Simulation summary

Within r2SCAN, Au5 Sn1 (R32) is found to have a % change in a per 1% change in cell volume of 0.33 and a percentage lattice strain Δc/c at 1% volume dilatation of 0.34.
Within r²SCAN+rVV10, Bi2 Ca1 Sr2 (P-3m1) (at 300 K) is found to have a κ_L of 1.4 W/(m·K), an isotopically pure lattice thermal conductivity of 1.4 W/(m·K), a κ_L at 100 nm grain size of 1.0 W/(m·K), a phonon thermal diffusivity D_ph of 1.3 mm²/s, a C_V of 1.06 MJ/(m³ K) and a heat-capacity-weighted relative anharmonic linewidth (% of phonon frequency) of 3.4.
Within HSE06, negative charge carriers (e⁻) in O5 Ta1 V1 (P2_1/c) is found to have a peak thermoelectric power factor per relaxation time at 300 K for a thermopower magnitude of 100 μV/K or more of 4.4 ×10¹⁰ W/(m K² s).
Within r²SCAN+rVV10, As4 Ba3 Cu2 Zn2 (P-3m1) (remark: may be too low, without LO-TO splitting) is found to have a frequency of the highest phonon mode of 201 cm^-1.
Negative charge carriers (e⁻) in F1 Sb3 Sr5 (I4/mcm) was studied in HSE06 + spin-orbit coupling, where its thermoelectric power at 600 K and a carrier density of 1e+18 cm⁻³ equals -599 μV/K, its thermoelectric power at 600 K and a carrier density of 1e+19 cm⁻³ equals -402 μV/K, its thermoelectric power at 600 K and a carrier density of 1e+20 cm⁻³ equals -215 μV/K and its thermoelectric power at 600 K and a carrier density of 1e+21 cm⁻³ equals -67 μV/K.
Electrons in BaZnAs2O7 (P21/c) was studied in HSE06 + spin-orbit coupling, where its thermoelectric power at 300 K and a carrier density of 1e+18 cm⁻³ equals -388 μV/K, its thermoelectric power at 300 K and a carrier density of 1e+19 cm⁻³ equals -198 μV/K and its thermoelectric power at 300 K and a carrier density of 1e+20 cm⁻³ equals -62 μV/K.
Al4 Gd4 O11 (Pm) was studied in r2SCAN, where its c_V(298 K) equals 0.387 J/g·K.
P-type transport in dirubidium disulfide (Rb2S2) (P-62m) was studied in HSE06 + spin-orbit coupling, where its thermoelectric power at 600 K and a carrier density of 1e+18 cm⁻³ equals 818 μV/K, its thermoelectric power at 600 K and a carrier density of 1e+19 cm⁻³ equals 620 μV/K, its thermoelectric power at 600 K and a carrier density of 1e+20 cm⁻³ equals 422 μV/K and its thermoelectric power at 600 K and a carrier density of 1e+21 cm⁻³ equals 228 μV/K.
As 3d5/2 in chalcopyrite cadmium silicon diarsenide (I-42d) was studied in HSE06, where its core-level-to-VBM binding energy difference equals 40.03 eV.
Within HSE06 + spin-orbit coupling, negative charge carriers (e⁻) in tetragonal strontium zirconium trioxide is found to have a (S²σ/τ)_max at T = 300 K of 11 ×10¹⁰ W/(m K² s), a (S²σ/τ)_max at T = 600 K of 36 ×10¹⁰ W/(m K² s) and a (S²σ/τ)_max at T = 900 K of 68 ×10¹⁰ W/(m K² s).
Within r²SCAN+U and PBEsol+U, Cu2FeSn3S8 (R-3m) is found to have a static dielectric constant of 17.
Within r2SCAN, Hg1 Ho2 O4 (C2/m) (remark: without LO-TO splitting) is found to have an ω_max(Γ) of 681 cm^-1.